Calculated properties

r²SCAN gives oxygen trapped by the boron vacancy in hexagonal TiB2 (P6/mmm, #191) (O next to 1 B) a closest O-B contact of 1.39 angstrom and an O offset from the closest perfect-lattice B position (a vacancy) of 0.64 angstrom.